{"compound": "I⁻ production by DEA to gas-phase ZnHI with ZnH as the neutral fragment", "method": "r²SCAN-D4//ωB97X-D3(BJ)", "remark": "not checked against measurements", "thermochemical threshold at 0 K [eV]": 0.39}
{"compound": "dipolar dissociation (DD) channel e⁻ + ZrCl3(NH2) → [NH2]⁻ + [ZrCl3]⁺ + e⁻ (gas phase)", "method": "B2GP-PLYP-D3(BJ)//ωB97X-D3(BJ)", "remark": "not checked against measurements", "thermochemical threshold at 0 K [eV]": 11.46}